Calculated properties

Task: estimate the rev-vdW-DF2 result for CCH2NH2 adsorbed on Co/Si-terminated CoSi2(110) (remark: this method missed its lab check).
Answer: E_form (ref. CH₄(g), NH₃(g), H₂(g)) 2.02 eV

Task: estimate the r2SCAN result for a Ge dangling bond (backed by two Si and one Ge) near the interface of SiO2 on relaxed Si0.75Ge0.25(001) (0.9 Å into the Si0.75Ge0.25 from interface 1, total charge 0, reaction: Ge• + HF → Ge-F + H) (remark: one path at one site in one model; the released atom ends up bonded, not free; the products have a lower arrangement; not checked against measurements).
Answer: energy of the reaction-path end point relative to the neutral dangling bond and HF at infinite separation 0.18 eV

Task: estimate the r2SCAN result for an In atom (bonded to 6 O; 3.78 Å from the defect) at interstitial H (charge -1; as a hydroxyl; nearest metals In at 2.7 Å, In at 2.8 Å, In at 2.8 Å, In at 3.0 Å and In at 3.0 Å) in amorphous In-Ga-Zn-O (In:Ga:Zn = 10:1:1) (remark: such values missed their lab check, which had only other elements; a learned potential made the glass; metals trap two of the electrons, and in HSE06 such forms are almost never as stable as charge +1; includes a lasting rearrangement of the glass).
Answer: C_Q(¹¹⁵In) 359 MHz and quadrupolar asymmetry parameter η_Q 0.20

Q: What does ωB97X-D3(BJ) give for the transition state of the gas-phase ligand exchange Ta((CH3)3CN)(N(CH3)2)3 + SiH2Cl2 → Ta((CH3)3CN)(N(CH3)2)2Cl + SiH2ClN(CH3)2 (singlet path, step 2 of 2)?
A: The imaginary frequency magnitude is 152 cm⁻¹ and the Hirshfeld fragment charge (first reactant) is 0.19 e.

Q: What does RPBE on r²SCAN+rVV10 geometries give for one Ga atom on free-standing monolayer 1H-MoSe2 with O in place of one Se of the upper face (remark: the same calculation in r2SCAN+rVV10 missed its lab check)?
A: The adsorption energy at the most stable site, relative to the isolated atom (positive = bound) is 0.97 eV, the relative energy of the permeation transition state (reference: isolated atom) is 2.84 eV, the ΔE at the most stable site, relative to an adatom on the defect-free sheet is -0.39 eV and the ΔE_TS for passing through the sheet (ref. adatom on pristine sheet) is 3.42 eV.

Task: estimate the r²SCAN+rVV10 result for the Pt(111)/wz-Al₀.₆₇Sc₀.₃₃N(0001)/Pt(111) heterostructure under short-circuit conditions (8 cation planes thick, ordered alloy with zigzag chains of the rarer cation, fcc Pt strained to fit the film, single domain, with 1/3 O added for each outermost cation at its top interface, polarized toward the top interface, planes counted from the interface that the polarization points away from) (remark: not checked against measurements; an interface reacted).
Answer: local cation–anion polar displacement normal to the interface at cation plane 1 0.41 angstrom, local cation–anion polar displacement normal to the interface at cation plane 2 0.48 angstrom, local cation–anion polar displacement normal to the interface at cation plane 3 0.48 angstrom, local cation–anion polar displacement normal to the interface at cation plane 4 0.48 angstrom, local cation–anion polar displacement normal to the interface at cation plane 5 0.48 angstrom and local cation–anion polar displacement normal to the interface at cation plane 6 0.47 angstrom

Q: What does LAK on r²SCAN geometries give for a Ga atom (bonded to 4 O; 2.57 Å from the defect) at interstitial H (charge -1; as a hydroxyl; nearest metals Ga at 2.4 Å, Ga at 2.6 Å, Zn at 2.7 Å, Ga at 2.8 Å and Ga at 2.8 Å) in amorphous Ga-Zn-O with Ga:Zn = 1:1 (remark: such values missed their lab check; a learned potential made the glass; metals trap two of the electrons)?
A: The ⁷¹Ga quadrupolar coupling constant C_Q is 21.0 MHz.

Q: What does RPBE//r²SCAN+rVV10 give for the removal of one surface atom as SiF(g) on (2×1) Si(100) with Br on every dimer atom, one each, after 0.8 nm⁻² of the Br is displaced by F (surface unit cell of 1.18 nm²) (remark: not checked against measurements; an upper bound)?
A: The ΔE_removal at the most favorable site found, with any ligands drawn from the surface is 5.11 eV.

Task: estimate the r²SCAN+rVV10 result for the reaction Ge-O-H* + Sn(NMe2)4 → Ge-O-Sn(NMe2)3* + HNMe2 (next cycle's ligand exchange; following O-H* + GeCl4 → O-GeCl3* + HCl and then O-GeCl3* + H2O → O-GeCl2(OH)* + HCl and then O-GeCl2(OH)* + H2O → O-GeCl(OH)2* + HCl and then O-GeCl(OH)2* + H2O → O-Ge(OH)3* + HCl; the grafted Ge is bonded to one O of the surface) on (101)-oriented alpha-cristobalite SiO₂ with a silanol number of 4.9 OH/nm2 (all single silanols) (1.63 nm² surface cell) (remark: not checked against measurements).
Answer: adsorption energy E_ads of the reactant (negative = exothermic) -1.65 eV, reaction energy from separated reactants to separated products -1.16 eV, ΔE from infinitely separated reactants to infinitely separated products for the best of the sites tested -1.44 eV, pre-desorption reaction energy E_rxn (vs. separated reactants) -2.07 eV and desorption energy of the gaseous byproduct 0.91 eV

Task: estimate the r²SCAN+rVV10 result for Hf(NMe2)4 adsorbed on Ge(111), with one Cl on each top Ge atom (non-dissociative adsorption, θ = 0.80 nm⁻²) (remark: the gap nearly closes, so it's sensitive to the cell and method).
Answer: E_def(surface) 0.03 eV, E_def(adsorbate) 0.12 eV, adsorbate-slab interaction energy, excluding deformation energies -0.75 eV and dispersion component of the adsorption energy from the nonlocal correlation functional -0.52 eV

Q: What does a collision-limit estimate on ωB97M(2)//PBE0-D3(BJ) give for the gas-phase reaction Hf(hmds)(OMe)3 → Hf(OMe)3 + hmds (hmds: bis(trimethylsilyl)amido) (remark: not checked against measurements)?
A: The upper bound on log10(k∞/s⁻¹) at 200 °C is -31.2, the upper bound on log10(k∞/s⁻¹) at 300 °C is -22.0 and the upper bound on log10(k∞/s⁻¹) at 400 °C is -15.6.

Q: What does r²SCAN+rVV10 give for Mg and Ti co-doped wurtzite AlN (16.7% and 16.7% of cation sites, respectively) ((0001) film, ε_xx = ε_yy = -2%, single SQS cell (Al₃₂Mg₈Ti₈N₄₈), lowest unconstrained switching pathway found, 48 f.u. switched) (remark: not checked against measurements)?
A: The ferroelectric switching barrier is 79.6 meV per formula unit.

Task: estimate the r2SCAN result for C interstitial near the nitrided SiO₂/4H-SiC interface on the polar faces (0.6 Å into the amorphous SiO2 from interface 2, the C face, (000-1), of 4H-SiC against nitrided SiO2, bonded to 1 N + 1 O + 1 Si at charge +2, bonded to 1 N + 1 O + 2 Si at charge -2, Fermi level at the VBM of 4H-SiC, against graphite) (remark: one site in one model; its depth differs with its charge; not checked against measurements).
Answer: defect formation energy in charge state +1 3.51 eV

Task: estimate the HSE06 result for interstitial H in cubic O₃Y₂ in No. 206 (μ_tot(q = 0) = 1 μB, μ_tot(q = -1) = 0 μB, q = 0 in a metastable atomic configuration) (remark: one charge is never the lowest (negative U); the host also self-traps holes; such barriers missed their lab check, and real ones can be far lower).
Answer: Marcus barrier for hole capture in charge state -1 0.03 eV

Q: What does LAK on r²SCAN geometries give for a Zn atom (bonded to 4 O; 3.88 Å from the defect) at interstitial H (charge -1; as a hydroxyl; nearest metals Zn at 2.5 Å, In at 2.8 Å, In at 3.0 Å, In at 3.1 Å and Zn at 3.2 Å) in amorphous In-Ga-Zn-O (In:Ga:Zn = 2:1:2) (remark: such values missed their lab check; a learned potential made the glass; metals trap two of the electrons, and in HSE06 such forms are almost never as stable as charge +1)?
A: The ⁶⁷Zn NMR quadrupolar coupling parameter C_Q is -18.7 MHz.

Q: What does r²SCAN+rVV10 give for the reaction Si-Si + HCl → Si-Cl + H-Si of one molecule with one Si-Si bond in silicon-rich amorphous SiN:H containing 13 at.% hydrogen (modeled as Si₅₂N₅₆H₁₆) (pre-reaction complex at a typical Si–Si site, d = 2.44 Å, attacked Si coordinated by 3 N and 1 Si, leaving Si by 3 N and 1 Si making 90°, 114° and 119° with the bond) (remark: the glass is a bond-switching model)?
A: The Bader charge on Si at the site of attack is 2.32 e, the AIM charge on the departing silicon atom is 2.26 e, the Bader charge of the chlorine from the molecule is -0.36 e and the q_Bader(transferred H) is 0.24 e.